Zr$_{2}$Al$_{2}$C$_{3}$ [C2/m]
functional: OFR2
volume: 12.9 Å³ per atom